First-principles data

orthorhombic BiCaCu (Pnma) by DFT-PBEsol → lattice constant a 7.602 Å, lattice constant b 4.616 Å, lattice constant c 7.875 Å
hexagonal Al5Ba4CaIn (P-6m2), point defect V_Ba (q = 0) (14-fold site), 44-atom supercell by PBEsol+D3(BJ) → density of states within about 0.4 eV of the Fermi level 0.654 states/eV per atom
hexagonal AsC2SbZr4 (P-6m2), point defect Zr_As (q = 0), 32-atom supercell by DFT-PBEsol → density of states within about 0.4 eV of the Fermi level 0.457 states/eV per atom
monoclinic Ba3H4S2Sr (Cm) by DFT (r2SCAN) (remark: doubtful) → mean electron mass 0.71 m_e
(001) orthorhombic yttrium indium oxide surface, 8.2 Å thick film by SG4 (remark: doubtful: it includes the strain energy of another functional's geometry) → surface energy 1.3 J/m2
KNbO3 (Amm2), Ge substituting for Nb, 1 in 8 by AM05 (remark: doubtful: it includes the strain energy of another functional's geometry) → substitution energy 5.9 eV
AgCoF4 (Cmmm) by vdW-DF2 (remark: not the ground state; doubtful: it includes the strain energy of another functional's geometry) → energy of formation -1.8 eV/atom
tetragonal Al3CuLa2Zn4 (P-4m2), point defect Al_La (q = 0), 30-atom supercell by SG4 → density of states within about 0.4 eV of the Fermi level 0.442 states/eV per atom
(100) tetragonal FS2SnSr surface (P4/nmm), 5.8 Å thick film by DFT (r2SCAN) → work function 4.9 eV
ZrCu3 (P63/mmc), (0001) surface, 8.4 Å film by HISS → work function 4.1 eV
(101) tetragonal AgNiZr4 surface (P4/mcc), 8.2 Å thick film by BEEF-vdW → density of states within about 0.2 eV of the Fermi level 1.318 states/eV per atom
(100) tetragonal IrPt surface (P4/nmm), 6.8 Å thick film by DFT (r2SCAN) → work function 5.0 eV
rhombohedral DyO2Rb (R-3m) by DFT-PBEsol → net moment 1.2 μB/atom
(110) tetragonal Mg2Sr3 surface (P4/mmm), 11.8 Å thick film by HISS (remark: doubtful: it includes the strain energy of another functional's geometry) → surface energy 0.4 J/m2
IrTe5 (C2/m), (010) surface, 8.1 Å film by hybrid DFT (HSE06) → density of states within about 0.2 eV of the Fermi level 0.430 states/eV per atom
rhombohedral AgAl4Cu2 (R-3m), point defect Zn_Al (next to 12 Al), substitution level 1/16 by DFT (LDA) → density of states within about 0.4 eV of the Fermi level 0.275 states/eV per atom
tetragonal CeCu2Si2 (I4/mmm), point defect V_Cu (q = 0), 25-atom supercell by DFT (r2SCAN) → mean outward shift of the defect site's first shell of neighbours -0.049 Å, largest shift of a host atom 0.066 Å
(110) orthorhombic C2WY surface (Pnma), 4.3 Å thick film by DFT (r2SCAN) → mean distance to the nearest neighbour 2.046 Å, distance between the film's outermost nuclei 4.177 Å, shortest distance between two atoms 1.856 Å
cubic Ba4LaO12Sn3 (Im-3m) by DFT (LDA) → density of states within about 0.4 eV of the Fermi level 0.620 states/eV per atom
monoclinic calcium selenite (P21/c), point defect Sb_Se, substitution level 1/8 by PET-OMat-S (machine-learned potential) → substitution energy 0.3 eV
monoclinic In2N8Sc3Y3 (Pm), point defect Ge_In (site 1 of 2), substitution level 1/4 by DFT (r2SCAN) → net spin moment of the cell 0.921 μB, largest spin moment on one atom 0.178 μB
monoclinic Au4CaIn2Mg (C2/m) by DFT (r2SCAN) → density of states within about 0.4 eV of the Fermi level 0.320 states/eV per atom
monoclinic KO3Ru (P21/c) by r2SCAN+D3(BJ)-ATM → net moment 0.2 μB/atom
chalcopyrite magnesium germanium phosphide, point defect In_Mg, substitution level 1/10 by DFT-PBEsol → substitution energy 1.5 eV
monoclinic Cu2O4SiZn (C2/m) by PBEsol0 → computed widest gap near the Fermi level 3.350 eV, computed gap between filled and empty levels 3.350 eV
SrCu2GeSe4 (Ama2) by hybrid DFT (HSE06) → computed widest gap near the Fermi level 1.814 eV, computed gap between filled and empty levels 1.814 eV
(010) monoclinic AgBi2FO3 surface (P21/m), 8.9 Å thick film by DFT-PBEsol → ionization energy 4.9 eV
rhombohedral Al5Mn2 (R-3m) by HISS → density of states within about 0.4 eV of the Fermi level 0.224 states/eV per atom
(0001) hexagonal Pd3V surface (P63/mmc), 8.8 Å thick film by DFT (r2SCAN) → work function 4.7 eV
triclinic Au6HfMg5 (P-1), point defect Hf_Mg (q = 0) (site 1 of 3), 24-atom supercell by DFT-PBEsol → density of states within about 0.4 eV of the Fermi level 0.417 states/eV per atom
perovskite barium stannate, point defect Lu_Sn, substitution level 1/8 by DFT (r2SCAN) → lattice constant a 4.160 Å, mean distance from the doped site to its 6 nearest neighbours 2.163 Å, change in volume per atom 2.095 %
(110) tetragonal AlMoNi2 surface (P4/mmm), 5.7 Å thick film by MACE-MPA-0 (machine-learned potential) → surface energy 2.1 J/m2